Computed values

orthorhombic Pt3Si, r2SCAN structure, axes c < a < b | r2SCAN + spin-orbit coupling | ρ₀λ product along a (constant mean free path approximation): 48.8 ×10⁻¹⁶ Ω m² | product of bulk resistivity and electron mean free path for current along b, with constant mean free path: 29.9 ×10⁻¹⁶ Ω m² | c-axis ρ₀λ figure of merit in the constant-mean-free-path approximation: 37.6 ×10⁻¹⁶ Ω m² | ρλ product (constant mean free path, from the direction-averaged conductivity): 37.2 ×10⁻¹⁶ Ω m²
Ca2Hg (Pnma), r2SCAN structure, axes b < a < c | LAK | ρ₀λ product along a (constant mean free path approximation): 30.3 ×10⁻¹⁶ Ω m² | product of bulk resistivity and electron mean free path for current along b, with constant mean free path: 14.3 ×10⁻¹⁶ Ω m² | c-axis ρ₀λ figure of merit in the constant-mean-free-path approximation: 29.9 ×10⁻¹⁶ Ω m² | ρλ product (constant mean free path, from the direction-averaged conductivity): 22.0 ×10⁻¹⁶ Ω m²
PdBi (P63/mmc) | RPBE (remark: not checked against measurements) | ρ₀λ product along a (constant mean free path approximation): 10.0 ×10⁻¹⁶ Ω m² | c-axis ρ₀λ figure of merit in the constant-mean-free-path approximation: 12.1 ×10⁻¹⁶ Ω m² | direction-averaged ρ₀λ product (constant mean free path approximation): 10.6 ×10⁻¹⁶ Ω m²
BaGa4 (I4/mmm), r2SCAN structure | HSE06 hybrid DFT | ρ₀λ product along a (constant mean free path approximation): 17.7 ×10⁻¹⁶ Ω m² | c-axis ρ₀λ figure of merit in the constant-mean-free-path approximation: 33.8 ×10⁻¹⁶ Ω m² | ρλ product (constant mean free path, from the direction-averaged conductivity): 21.0 ×10⁻¹⁶ Ω m²
Zr5Pb3 (P63/mcm), r2SCAN structure | LAK | ρ₀λ product along a (constant mean free path approximation): 37.8 ×10⁻¹⁶ Ω m² | c-axis ρ₀λ figure of merit in the constant-mean-free-path approximation: 19.9 ×10⁻¹⁶ Ω m² | ρλ product (constant mean free path, from the direction-averaged conductivity): 29.1 ×10⁻¹⁶ Ω m²
Y3ReB7 (Cmcm), r2SCAN structure, axes a < c < b | r2SCAN meta-GGA | ρ₀λ product along a (constant mean free path approximation): 25.7 ×10⁻¹⁶ Ω m² | product of bulk resistivity and electron mean free path for current along b, with constant mean free path: 46.1 ×10⁻¹⁶ Ω m² | c-axis ρ₀λ figure of merit in the constant-mean-free-path approximation: 47.2 ×10⁻¹⁶ Ω m² | ρλ product (constant mean free path, from the direction-averaged conductivity): 36.7 ×10⁻¹⁶ Ω m²
β′-AgZn, r2SCAN structure | r2SCAN meta-GGA | ρ₀λ figure of merit in the constant-mean-free-path approximation: 8.15 ×10⁻¹⁶ Ω m²
Lu4Ni13C4 (Cmmm), r2SCAN structure, axes c < a < b | HSE06 hybrid DFT | ρ₀λ product along a (constant mean free path approximation): 22.6 ×10⁻¹⁶ Ω m² | product of bulk resistivity and electron mean free path for current along b, with constant mean free path: 27.9 ×10⁻¹⁶ Ω m² | c-axis ρ₀λ figure of merit in the constant-mean-free-path approximation: 33.2 ×10⁻¹⁶ Ω m² | ρλ product (constant mean free path, from the direction-averaged conductivity): 27.2 ×10⁻¹⁶ Ω m²
FeB-type TiSi (Pnma) | DFT (PBEsol) (remark: not checked against measurements) | ρ₀λ product along a (constant mean free path approximation): 30.7 ×10⁻¹⁶ Ω m² | product of bulk resistivity and electron mean free path for current along b, with constant mean free path: 28.8 ×10⁻¹⁶ Ω m² | c-axis ρ₀λ figure of merit in the constant-mean-free-path approximation: 30.1 ×10⁻¹⁶ Ω m² | direction-averaged ρ₀λ product (constant mean free path approximation): 29.8 ×10⁻¹⁶ Ω m²
LuCu5 (F-43m), r2SCAN structure | r2SCAN + spin-orbit coupling | ρ₀λ figure of merit in the constant-mean-free-path approximation: 13.9 ×10⁻¹⁶ Ω m²
BaPd4B (Pnma), r2SCAN structure, axes b < a < c | DFT (PBEsol) | ρ₀λ product along a (constant mean free path approximation): 18.2 ×10⁻¹⁶ Ω m² | product of bulk resistivity and electron mean free path for current along b, with constant mean free path: 34.4 ×10⁻¹⁶ Ω m² | c-axis ρ₀λ figure of merit in the constant-mean-free-path approximation: 54.9 ×10⁻¹⁶ Ω m² | ρλ product (constant mean free path, from the direction-averaged conductivity): 29.4 ×10⁻¹⁶ Ω m²
La2MgNi2 (P4/mbm), r2SCAN structure | LAK | ρ₀λ product along a (constant mean free path approximation): 20.3 ×10⁻¹⁶ Ω m² | c-axis ρ₀λ figure of merit in the constant-mean-free-path approximation: 13.8 ×10⁻¹⁶ Ω m² | ρλ product (constant mean free path, from the direction-averaged conductivity): 17.5 ×10⁻¹⁶ Ω m²
LaPdP (P63/mmc), r2SCAN structure | LAK | ρ₀λ product along a (constant mean free path approximation): 63.8 ×10⁻¹⁶ Ω m² | c-axis ρ₀λ figure of merit in the constant-mean-free-path approximation: 189 ×10⁻¹⁶ Ω m² | ρλ product (constant mean free path, from the direction-averaged conductivity): 81.9 ×10⁻¹⁶ Ω m²
LaNi4Si (Cmmm), r2SCAN structure, axes c < a < b | LAK | ρ₀λ product along a (constant mean free path approximation): 17.3 ×10⁻¹⁶ Ω m² | product of bulk resistivity and electron mean free path for current along b, with constant mean free path: 10.2 ×10⁻¹⁶ Ω m² | c-axis ρ₀λ figure of merit in the constant-mean-free-path approximation: 11.8 ×10⁻¹⁶ Ω m² | ρλ product (constant mean free path, from the direction-averaged conductivity): 12.5 ×10⁻¹⁶ Ω m²
Zr5SiSb3 (P63/mcm), r2SCAN structure | DFT (PBEsol) | ρ₀λ product along a (constant mean free path approximation): 36.2 ×10⁻¹⁶ Ω m² | c-axis ρ₀λ figure of merit in the constant-mean-free-path approximation: 21.6 ×10⁻¹⁶ Ω m² | ρλ product (constant mean free path, from the direction-averaged conductivity): 29.5 ×10⁻¹⁶ Ω m²
Ba3Hg10In (Immm), r2SCAN structure, axes a < b < c | r2SCAN meta-GGA | ρ₀λ product along a (constant mean free path approximation): 23.9 ×10⁻¹⁶ Ω m² | product of bulk resistivity and electron mean free path for current along b, with constant mean free path: 37.1 ×10⁻¹⁶ Ω m² | c-axis ρ₀λ figure of merit in the constant-mean-free-path approximation: 26.1 ×10⁻¹⁶ Ω m² | ρλ product (constant mean free path, from the direction-averaged conductivity): 28.0 ×10⁻¹⁶ Ω m²
MoP (P-6m2) | LAK (remark: not checked against measurements) | ρ₀λ product along a (constant mean free path approximation): 13.3 ×10⁻¹⁶ Ω m² | c-axis ρ₀λ figure of merit in the constant-mean-free-path approximation: 9.30 ×10⁻¹⁶ Ω m² | direction-averaged ρ₀λ product (constant mean free path approximation): 11.6 ×10⁻¹⁶ Ω m²
LiNi2Si (Fm-3m) | DFT (PBEsol) (remark: not checked against measurements) | ρ₀λ figure of merit in the constant-mean-free-path approximation: 6.26 ×10⁻¹⁶ Ω m²
ordered Mg0.5Zn0.5Ag (Fm-3m) | TASK (remark: not checked against measurements) | ρ₀λ figure of merit in the constant-mean-free-path approximation: 8.92 ×10⁻¹⁶ Ω m²
Sr5Sn3 (I4/mcm), r2SCAN structure | HSE06 hybrid DFT (remark: the structure isn't fully relaxed; its Fermi surface is small, so slight doping could change this greatly) | ρ₀λ product along a (constant mean free path approximation): 744 ×10⁻¹⁶ Ω m² | c-axis ρ₀λ figure of merit in the constant-mean-free-path approximation: 543 ×10⁻¹⁶ Ω m² | ρλ product (constant mean free path, from the direction-averaged conductivity): 663 ×10⁻¹⁶ Ω m²
CaAg (Cmcm) | r2SCAN + spin-orbit coupling (remark: not checked against measurements) | ρ₀λ product along a (constant mean free path approximation): 17.8 ×10⁻¹⁶ Ω m² | product of bulk resistivity and electron mean free path for current along b, with constant mean free path: 15.5 ×10⁻¹⁶ Ω m² | c-axis ρ₀λ figure of merit in the constant-mean-free-path approximation: 10.2 ×10⁻¹⁶ Ω m² | direction-averaged ρ₀λ product (constant mean free path approximation): 13.7 ×10⁻¹⁶ Ω m²
Ti2SnC MAX phase, r2SCAN structure | r2SCAN + spin-orbit coupling | ρ₀λ product along a (constant mean free path approximation): 10.4 ×10⁻¹⁶ Ω m² | c-axis ρ₀λ figure of merit in the constant-mean-free-path approximation: 28.3 ×10⁻¹⁶ Ω m² | ρλ product (constant mean free path, from the direction-averaged conductivity): 13.2 ×10⁻¹⁶ Ω m²
LuIr3B2 (P6/mmm) | DFT (PBEsol) (remark: not checked against measurements; the phonons aren't converged; the lattice has imaginary phonons at 295 K in one or more functionals) | ρ₀λ product along a (constant mean free path approximation): 26.8 ×10⁻¹⁶ Ω m² | c-axis ρ₀λ figure of merit in the constant-mean-free-path approximation: 7.93 ×10⁻¹⁶ Ω m² | direction-averaged ρ₀λ product (constant mean free path approximation): 14.9 ×10⁻¹⁶ Ω m²
AlB2-type VB2 (P6/mmm), r2SCAN structure | r2SCAN meta-GGA | ρ₀λ product along a (constant mean free path approximation): 7.98 ×10⁻¹⁶ Ω m² | c-axis ρ₀λ figure of merit in the constant-mean-free-path approximation: 6.17 ×10⁻¹⁶ Ω m² | ρλ product (constant mean free path, from the direction-averaged conductivity): 7.27 ×10⁻¹⁶ Ω m²